Computed values

| Compound | Space group | Functional | DOS at the Fermi level (SOC included) [per eV per atom] |
|---|---|---|---|
| tetragonal Hf2ZrAgN | P4/mmm | r2SCAN | 0.44 |
| orthorhombic Tb3ReB7 | Cmcm | r2SCAN | 0.32 |